According to DSH, Ag₃InO₈P₂ [C2/m, No. 12] (+3% biaxial strain in the (001) plane, other dimensions held) has a computed band gap of 4.3 eV.